r2SCAN predicts that AgF6Sn (P-1) has an elastic tensor component C44 of 22.0 GPa, an elastic tensor component C55 of 28.7 GPa, an elastic tensor component C66 of 14.9 GPa, an elastic tensor component C14 of 12.6 GPa, an elastic tensor component C15 of -4.3 GPa and an elastic tensor component C16 of 4.1 GPa.
r2SCAN gives Mo3RuV4 (P4/mmm) an elastic tensor component C11 of 376 GPa, an elastic tensor component C12 of 223 GPa, an elastic tensor component C13 of 146 GPa, an elastic tensor component C33 of 455 GPa, an elastic tensor component C44 of 76.6 GPa and an elastic tensor component C66 of 147 GPa.
r2SCAN predicts that YNi3Rh2 (Cmmm) has an elastic tensor component C11 of 299 GPa, an elastic tensor component C12 of 131 GPa, an elastic tensor component C13 of 125 GPa, an elastic tensor component C22 of 279 GPa, an elastic tensor component C23 of 117 GPa and an elastic tensor component C33 of 335 GPa.
r2SCAN+U gives rubidium hexafluoronickelate(IV) (Fm-3m) an elastic tensor component C11 of 34.9 GPa, an elastic tensor component C12 of 15.8 GPa and an elastic tensor component C44 of 10.8 GPa.
r2SCAN predicts that GaMoRh2 (P4/mmm) has an elastic tensor component C11 of 458 GPa, an elastic tensor component C12 of 112 GPa, an elastic tensor component C13 of 196 GPa, an elastic tensor component C33 of 345 GPa, an elastic tensor component C44 of 151 GPa and an elastic tensor component C66 of 101 GPa.
r2SCAN predicts that SrLaC4 (C2/m) has an elastic tensor component C44 of 42.0 GPa, an elastic tensor component C55 of 69.5 GPa, an elastic tensor component C66 of 24.1 GPa, an elastic tensor component C15 of -62.3 GPa, an elastic tensor component C25 of 13.0 GPa and an elastic tensor component C35 of -2.0 GPa.
r2SCAN predicts that La3Mg3Zn8 (Immm) has an elastic tensor component C11 of 124 GPa, an elastic tensor component C12 of 50.8 GPa, an elastic tensor component C13 of 19.8 GPa, an elastic tensor component C22 of 84.6 GPa, an elastic tensor component C23 of 42.4 GPa and an elastic tensor component C33 of 109 GPa.
r2SCAN+rVV10 gives Mg2P2Se6 (R-3) an elastic tensor component C11 of 96.0 GPa, an elastic tensor component C12 of 24.6 GPa, an elastic tensor component C13 of 7.1 GPa, an elastic tensor component C33 of 29.2 GPa, an elastic tensor component C44 of 8.5 GPa and an elastic tensor component C14 of -0.3 GPa.
r2SCAN predicts that Ti3P-type GeTa3 has an elastic tensor component C11 of 307 GPa, an elastic tensor component C12 of 191 GPa, an elastic tensor component C13 of 152 GPa, an elastic tensor component C33 of 319 GPa, an elastic tensor component C44 of 85.9 GPa and an elastic tensor component C66 of 105 GPa.
r2SCAN gives Mo2NiP (C2/m) an elastic tensor component C46 of 29.8 GPa.
r2SCAN gives Hf2N2Se (Immm) an elastic tensor component C11 of 270 GPa, an elastic tensor component C12 of 96.4 GPa, an elastic tensor component C13 of 71.6 GPa, an elastic tensor component C22 of 270 GPa, an elastic tensor component C23 of 79.2 GPa and an elastic tensor component C33 of 201 GPa.
r2SCAN+U predicts that Cr4F11O (P1) has an elastic tensor component C44 of 81.5 GPa, an elastic tensor component C55 of 80.5 GPa, an elastic tensor component C66 of 55.9 GPa, an elastic tensor component C14 of -44.9 GPa, an elastic tensor component C15 of -1.4 GPa and an elastic tensor component C16 of 2.4 GPa.
r2SCAN gives Ag2Y5 (C2/c) an elastic tensor component C11 of 81.8 GPa, an elastic tensor component C12 of 45.3 GPa, an elastic tensor component C13 of 22.7 GPa, an elastic tensor component C22 of 80.3 GPa, an elastic tensor component C23 of 44.0 GPa and an elastic tensor component C33 of 73.3 GPa.
r2SCAN predicts that TiTa2Nb6 (C2/m) has an elastic tensor component C46 of 12.3 GPa.
r2SCAN+U gives Ni2ScSbO6 (R3) an elastic tensor component C11 of 316 GPa, an elastic tensor component C12 of 142 GPa, an elastic tensor component C13 of 131 GPa, an elastic tensor component C33 of 287 GPa, an elastic tensor component C44 of 102 GPa and an elastic tensor component C14 of -5.2 GPa.
r2SCAN gives Nb4GaSiC2 (P-6m2) an elastic tensor component C11 of 300 GPa, an elastic tensor component C12 of 114 GPa, an elastic tensor component C13 of 172 GPa, an elastic tensor component C33 of 291 GPa and an elastic tensor component C44 of 165 GPa.